Computed values

compound	space group	functional	result
Pd8AgSn2	Immm	r2SCAN	plasma frequency 4.64 eV; rms Fermi velocity 6.59 ×10⁵ m/s; resistivity times mean free path 16.2 ×10⁻¹⁶ Ω m²; lowest plasma frequency 4.37 eV; highest plasma frequency 5.12 eV; resistivity times mean free path along best axis 14.1 ×10⁻¹⁶ Ω m²
TiNb5Pt2	P-4m2	r2SCAN	plasma frequency 2.71 eV; rms Fermi velocity 2.38 ×10⁵ m/s; resistivity times mean free path 18.2 ×10⁻¹⁶ Ω m²; lowest plasma frequency 2.69 eV; highest plasma frequency 2.72 eV; resistivity times mean free path along best axis 18.0 ×10⁻¹⁶ Ω m²
HfRh4Ga3	P4/mmm	r2SCAN	plasma frequency 4.22 eV; rms Fermi velocity 5.30 ×10⁵ m/s; resistivity times mean free path 15.4 ×10⁻¹⁶ Ω m²; lowest plasma frequency 3.39 eV; highest plasma frequency 5.53 eV; resistivity times mean free path along best axis 9.05 ×10⁻¹⁶ Ω m²
Ba3Pt4Bi4	P-1	r²SCAN+rVV10	plasma frequency 2.85 eV; rms Fermi velocity 4.19 ×10⁵ m/s; resistivity times mean free path 26.6 ×10⁻¹⁶ Ω m²; lowest plasma frequency 2.57 eV; highest plasma frequency 3.14 eV; resistivity times mean free path along best axis 22.8 ×10⁻¹⁶ Ω m²
TaRhPt2	I4/mmm	r2SCAN	plasma frequency 3.52 eV; rms Fermi velocity 3.70 ×10⁵ m/s; resistivity times mean free path 16.5 ×10⁻¹⁶ Ω m²; lowest plasma frequency 3.32 eV; highest plasma frequency 3.88 eV; resistivity times mean free path along best axis 13.9 ×10⁻¹⁶ Ω m²
NdVGe3	P63/mmc	r2SCAN	plasma frequency 0.86 eV; rms Fermi velocity 2.02 ×10⁵ m/s; resistivity times mean free path 157 ×10⁻¹⁶ Ω m²; lowest plasma frequency 0.84 eV; highest plasma frequency 0.87 eV; resistivity times mean free path along best axis 146 ×10⁻¹⁶ Ω m²
CaIn6Sn	P4/mmm	r2SCAN	plasma frequency 6.47 eV; rms Fermi velocity 9.61 ×10⁵ m/s; resistivity times mean free path 12.0 ×10⁻¹⁶ Ω m²; lowest plasma frequency 6.35 eV; highest plasma frequency 6.72 eV; resistivity times mean free path along best axis 11.3 ×10⁻¹⁶ Ω m²
LuRuH4	Ama2	r2SCAN	plasma frequency 3.77 eV; rms Fermi velocity 6.75 ×10⁵ m/s; resistivity times mean free path 24.5 ×10⁻¹⁶ Ω m²; lowest plasma frequency 1.11 eV; highest plasma frequency 6.32 eV; resistivity times mean free path along best axis 8.76 ×10⁻¹⁶ Ω m²
Ta3Nb3Rh2	R32	r2SCAN	plasma frequency 3.71 eV; rms Fermi velocity 4.51 ×10⁵ m/s; resistivity times mean free path 16.6 ×10⁻¹⁶ Ω m²
PdAu3F9	Cc	r2SCAN	plasma frequency 0.28 eV; rms Fermi velocity 1.01 ×10⁵ m/s; resistivity times mean free path 682 ×10⁻¹⁶ Ω m²; lowest plasma frequency 0.18 eV; highest plasma frequency 0.34 eV; resistivity times mean free path along best axis 493 ×10⁻¹⁶ Ω m²
CaPdZnSi2	I-4m2	r2SCAN	plasma frequency 5.28 eV; rms Fermi velocity 8.46 ×10⁵ m/s; resistivity times mean free path 15.2 ×10⁻¹⁶ Ω m²; lowest plasma frequency 5.14 eV; highest plasma frequency 5.56 eV; resistivity times mean free path along best axis 13.3 ×10⁻¹⁶ Ω m²
V2MnIr2CuGa2	P-4m2	r2SCAN	plasma frequency 2.10 eV; rms Fermi velocity 2.44 ×10⁵ m/s; resistivity times mean free path 30.1 ×10⁻¹⁶ Ω m²; lowest plasma frequency 2.05 eV; highest plasma frequency 2.20 eV; resistivity times mean free path along best axis 29.3 ×10⁻¹⁶ Ω m²
MgHfAu2	P4/mmm	r2SCAN	plasma frequency 6.50 eV; rms Fermi velocity 7.94 ×10⁵ m/s; resistivity times mean free path 9.70 ×10⁻¹⁶ Ω m²; lowest plasma frequency 6.03 eV; highest plasma frequency 6.72 eV; resistivity times mean free path along best axis 8.82 ×10⁻¹⁶ Ω m²
TaRh2Cu	P4/mmm	r2SCAN	plasma frequency 3.39 eV; rms Fermi velocity 6.57 ×10⁵ m/s; resistivity times mean free path 30.0 ×10⁻¹⁶ Ω m²; lowest plasma frequency 3.14 eV; highest plasma frequency 3.51 eV; resistivity times mean free path along best axis 28.5 ×10⁻¹⁶ Ω m²
ScCuB4	Pbam	r2SCAN	plasma frequency 3.81 eV; rms Fermi velocity 4.12 ×10⁵ m/s; resistivity times mean free path 15.5 ×10⁻¹⁶ Ω m²; lowest plasma frequency 2.47 eV; highest plasma frequency 5.42 eV; resistivity times mean free path along best axis 8.34 ×10⁻¹⁶ Ω m²
Ba2Pd5P	I4mm	r2SCAN	plasma frequency 2.93 eV; rms Fermi velocity 5.68 ×10⁵ m/s; resistivity times mean free path 33.9 ×10⁻¹⁶ Ω m²; lowest plasma frequency 1.01 eV; highest plasma frequency 3.51 eV; resistivity times mean free path along best axis 23.9 ×10⁻¹⁶ Ω m²
LaPt4Bi	F-43m	r2SCAN	plasma frequency 2.92 eV; rms Fermi velocity 4.24 ×10⁵ m/s; resistivity times mean free path 27.6 ×10⁻¹⁶ Ω m²
La3Pt2	R-3m	r²SCAN+rVV10	plasma frequency 3.31 eV; rms Fermi velocity 3.92 ×10⁵ m/s; resistivity times mean free path 19.0 ×10⁻¹⁶ Ω m²; lowest plasma frequency 2.76 eV; highest plasma frequency 3.55 eV; resistivity times mean free path along best axis 16.9 ×10⁻¹⁶ Ω m²
NbPd6Zn	P4/mmm	r2SCAN	plasma frequency 3.28 eV; rms Fermi velocity 4.00 ×10⁵ m/s; resistivity times mean free path 21.1 ×10⁻¹⁶ Ω m²; lowest plasma frequency 2.38 eV; highest plasma frequency 3.64 eV; resistivity times mean free path along best axis 18.4 ×10⁻¹⁶ Ω m²
CuAuZn2	I-4m2	r2SCAN	plasma frequency 7.85 eV; rms Fermi velocity 12.5 ×10⁵ m/s; resistivity times mean free path 10.4 ×10⁻¹⁶ Ω m²; lowest plasma frequency 6.35 eV; highest plasma frequency 8.50 eV; resistivity times mean free path along best axis 9.26 ×10⁻¹⁶ Ω m²
La2IrPt4Ga3	P-4m2	r2SCAN	plasma frequency 3.30 eV; rms Fermi velocity 3.34 ×10⁵ m/s; resistivity times mean free path 16.4 ×10⁻¹⁶ Ω m²; lowest plasma frequency 2.57 eV; highest plasma frequency 3.61 eV; resistivity times mean free path along best axis 14.4 ×10⁻¹⁶ Ω m²
Y2PtCu	Pmc2_1	r2SCAN	plasma frequency 3.30 eV; rms Fermi velocity 3.90 ×10⁵ m/s; resistivity times mean free path 18.6 ×10⁻¹⁶ Ω m²; lowest plasma frequency 2.89 eV; highest plasma frequency 3.71 eV; resistivity times mean free path along best axis 14.4 ×10⁻¹⁶ Ω m²
TaNbW14	Cmmm	r2SCAN	plasma frequency 6.47 eV; rms Fermi velocity 8.84 ×10⁵ m/s; resistivity times mean free path 11.2 ×10⁻¹⁶ Ω m²; lowest plasma frequency 6.40 eV; highest plasma frequency 6.60 eV; resistivity times mean free path along best axis 10.6 ×10⁻¹⁶ Ω m²
ScPd2Zn2	C2/m	r2SCAN	plasma frequency 4.52 eV; rms Fermi velocity 5.77 ×10⁵ m/s; resistivity times mean free path 15.1 ×10⁻¹⁶ Ω m²; lowest plasma frequency 3.96 eV; highest plasma frequency 4.95 eV; resistivity times mean free path along best axis 13.2 ×10⁻¹⁶ Ω m²